With vdW-DF-cx, we obtain for ordered Ta0.5Nb0.5N(1 1 0) surface (Cmc2_1) (12.3-Å-thick slab) (remark: doubtful: it includes the strain energy of another functional's geometry) a surface energy per unit area of 3.43 J/m^2.
With PET-OMat-S (machine-learned potential), we obtain for the (11-20) surface of CoAg (P-6m2) (5.4 Å film) a surface energy per unit area of 1.00 J/m^2.
Calculations on the (10-10) surface of TaMoN2 (P-3m1) (9.9 Å film) with DFT (PBEsol) yield a surface energy per unit area of 2.30 J/m^2.
With PBEsol+D3(BJ), we obtain for Ga2S2Se(1 0 0) surface (Imm2) (7.5-Å-thick slab) (remark: doubtful: it includes the strain energy of another functional's geometry) a surface energy per unit area of 0.59 J/m^2.
With DFT (PBEsol), we obtain for Al3Ni(1 1 1) surface (Pm-3m) (6.7-Å-thick slab) (remark: doubtful: it includes the strain energy of another functional's geometry) a surface energy per unit area of 0.88 J/m^2.
Calculations on the (11-20) surface of HgZn4Se3Te2 (R3m) (8.3 Å film) with PET-OMAD-S (machine-learned potential) yield a surface energy per unit area of 0.21 J/m^2.
Calculations on In3PAs2(11-20) surface (P3m1) (6.4-Å-thick slab) with DFT (PBEsol) yield a surface energy per unit area of 0.63 J/m^2.
With PET-OMat-S (machine-learned potential), we obtain for ordered Ni2Ge0.5Si0.5(1 0 0) surface (Pmn2_1) (5.6-Å-thick slab) a surface energy per unit area of 1.78 J/m^2.
Calculations on Ni3Sn4(0 0 1) surface (C2/m) (15.0-Å-thick slab) with MACE-MPA-0 (machine-learned potential) yield a surface energy per unit area of 0.84 J/m^2.
With DFT (PBEsol), we obtain for TiSiC2(11-20) surface (P6_3mc) (6.4-Å-thick slab) a surface energy per unit area of 2.16 J/m^2.
Calculations on the (100) surface of WMoN2 (Pmm2) (12.8 Å film) with DFT (PBEsol) yield a surface energy per unit area of 2.16 J/m^2.
With PET-OMAD-S (machine-learned potential), we obtain for SnTe2(0 0 1) surface (Pa-3) (7.5-Å-thick slab) a surface energy per unit area of 0.08 J/m^2.
Calculations on ordered GaAs0.5P0.5(0 1 0) surface (Cm) (17.6-Å-thick slab) with DFT (PBEsol) yield a surface energy per unit area of 0.70 J/m^2.
With DFT (PBEsol), we obtain for HfZr2CN2(0 1 0) surface (Imm2) (9.1-Å-thick slab) a surface energy per unit area of 1.66 J/m^2.
With MACE-MPA-0 (machine-learned potential), we obtain for the (11-20) surface of CdZn3O4 (P3m1) (6.7 Å film) a surface energy per unit area of 0.72 J/m^2.
Calculations on the (100) surface of NbAs (I41md) (5.2 Å film) with DFT (PBEsol) yield a surface energy per unit area of 2.58 J/m^2.
Calculations on the (100) surface of TiIrO4 (Cmmm) (9.6 Å film) with MACE-MPA-0 (machine-learned potential) yield a surface energy per unit area of 1.06 J/m^2.
With RPBE, we obtain for rh-In2O3(0001) surface (9.8-Å-thick slab) (remark: doubtful: it includes the strain energy of another functional's geometry) a surface energy per unit area of 1.08 J/m^2.
With PET-MAD-S 1.6+D3(BJ) (machine-learned potential), we obtain for Ca2NCl(11-20) surface (P-3m1) (5.4-Å-thick slab) a surface energy per unit area of 1.18 J/m^2.
Calculations on ordered Ga0.8Al0.2As(1 0 0) surface (Imm2) (8.1-Å-thick slab) with PET-OMAD-S (machine-learned potential) yield a surface energy per unit area of 0.66 J/m^2.
With r2SCAN meta-GGA, we obtain for Li4CdP2(11-20) surface (R-3m) (10.9-Å-thick slab) (remark: doubtful: it includes the strain energy of another functional's geometry) a surface energy per unit area of 0.56 J/m^2.
Calculations on the (0001) surface of Co2Ni (P-3m1) (12.0 Å film) with vdW-DF2 (remark: doubtful: it includes the strain energy of another functional's geometry) yield a surface energy per unit area of 1.91 J/m^2.
With SevenNet-0 (machine-learned potential), we obtain for TaNbN(11-20) surface (P3m1) (4.6-Å-thick slab) a surface energy per unit area of 2.02 J/m^2.
Calculations on PtNiGe2(0 1 0) surface (Pmc2_1) (18.2-Å-thick slab) with DFT-LDA (remark: doubtful: it includes the strain energy of another functional's geometry) yield a surface energy per unit area of 1.98 J/m^2.
With DFT (PBE), we obtain for ZrCuSiAs(1 0 0) surface (P4/nmm) (9.1-Å-thick slab) (remark: doubtful: it includes the strain energy of another functional's geometry) a surface energy per unit area of 1.58 J/m^2.
With DFT-LDA, we obtain for ordered GeSe0.5Te0.5(0 1 0) surface (Cm) (4.0-Å-thick slab) (remark: doubtful: it includes the strain energy of another functional's geometry) a surface energy per unit area of 0.38 J/m^2.
Calculations on the (100) surface of R-Nb2O5 (C2/m) (6.4 Å film) with RPBE (remark: doubtful: it includes the strain energy of another functional's geometry) yield a surface energy per unit area of 0.42 J/m^2.
Calculations on HfTiCu2Ge2(1 0 0) surface (I4mm) (3.7-Å-thick slab) with PET-OMat-S (machine-learned potential) yield a surface energy per unit area of 1.80 J/m^2.
With DFT (PBE), we obtain for MoRu(11-20) surface (P-6m2) (4.1-Å-thick slab) (remark: doubtful: it includes the strain energy of another functional's geometry) a surface energy per unit area of 2.61 J/m^2.
With PET-OMat-S (machine-learned potential), we obtain for BaMn2As2(1 0 1) surface (I4/mmm) (3.7-Å-thick slab) (remark: not the ground state) a surface energy per unit area of 0.86 J/m^2.
With SCAN, we obtain for ordered Hf0.5Zr0.5S2(1 0 0) surface (I-4m2) (10.1-Å-thick slab) (remark: doubtful: it includes the strain energy of another functional's geometry) a surface energy per unit area of 0.34 J/m^2.
Calculations on the (111) surface of Ni3Ga (Pm-3m) (6.1 Å film) with DFT (PBE) (remark: doubtful: it includes the strain energy of another functional's geometry) yield a surface energy per unit area of 1.56 J/m^2.